First-principles data

r²SCAN+rVV10 run on ordered Cs₀.₅Rb₀.₅AlBr₄ (R3̄) finished: effective mass of holes in the a–b plane = 8.7 m₀, effective mass of holes in the c direction = 6.8 m₀
r²SCAN+rVV10 run on Cs₂LiAgCl₄ (cesium lithium silver chloride) (P4mm) finished: effective mass of holes in the a–b plane = 1.3 m₀
r²SCAN+U run on Ra₂FeNpO₆ (radium iron neptunium oxide) (I4/mmm) finished: effective mass of holes in the a–b plane = 1.8 m₀
r²SCAN+U+rVV10 run on RbTiI3 (P1) finished: hole effective mass along the a axis = 2.0 m₀
r²SCAN+rVV10 run on C₁₉H₁₆N₄S (P1̄) finished: hole effective mass at 28° from [111] = 4.1 m₀, mh* (20° from c) = 12 m₀, hole effective mass at 19° from [11̄1̄] = 20 m₀
r²SCAN+rVV10 run on NaYSe2 (R-3m) finished: effective mass of holes in the a–b plane = 0.62 m₀, effective mass of holes in the c direction = 2.4 m₀
r²SCAN+rVV10 run on K₂Na₂ZnAs₂ (potassium sodium zinc arsenide) (R3̄m) finished: effective mass of holes in the a–b plane = 3.2 m₀, effective mass of holes in the c direction = 4.1 m₀
r²SCAN+rVV10 run on Ra2BiAt (R-3m) finished: effective mass of holes in the a–b plane = 1.9 m₀, effective mass of holes in the c direction = 6.6 m₀
r²SCAN run on Rb₃In(OH)₆ (R3̄c) finished: effective mass of holes in the a–b plane = 11 m₀, effective mass of holes in the c direction = 4.0 m₀
r²SCAN+rVV10 run on ordered Cs₁.₅K₀.₅NaBi (P3m1) finished: effective mass of holes in the a–b plane = 3.1 m₀, effective mass of holes in the c direction = 2.7 m₀
r²SCAN run on KLaCdO3 (P21/m) finished: hole effective mass at 6° from [101] = 2.8 m₀, mh* along b = 4.3 m₀, hole effective mass at 11° from [101̄] = 8.2 m₀
r²SCAN+rVV10 run on K2HgGeBr6 (R3) finished: effective mass of holes in the a–b plane = 0.63 m₀, effective mass of holes in the c direction = 0.59 m₀